Within PBEsol, cubic HgCo₂Ti (space group Fm3̄m) is found to have an enthalpy of formation of -0.08 eV atom⁻¹.

trigonal Ga₅YN₆ (space group P3m1) was studied in LDA, where its enthalpy of formation equals -0.88 eV atom⁻¹.